Computed values

crystal  functional  remark  result
Imma SiB3(110) on I4/mmm Ca4P2O(110)  r2SCAN+rVV10 with HSE06 band edges  -  hole barrier from SiB3 into Ca4P2O -0.49 eV; electron barrier from Ca4P2O into SiB3 -0.34 eV
F-43m ZnSe(110) on Pmc21 AlGaN2(100) [wurtzite (11-20)]  r2SCAN+rVV10 with HSE06 band edges  -  hole barrier from ZnSe into AlGaN2 0.68 eV; electron barrier from AlGaN2 into ZnSe -1.37 eV
La2Si2O7(001) on WC(10-10)  r2SCAN+rVV10  this method missed its lab check  bulk-crystal DC dielectric constant of the film material in the thickness direction 10.7; clamped-ion bulk permittivity of the film material in the film thickness direction 3.27
CoZn13–Si(001) interface  r2SCAN with HSE06 band edges  this method failed its lab check  barrier height ΦBn 0.58 eV; barrier height ΦBp 0.54 eV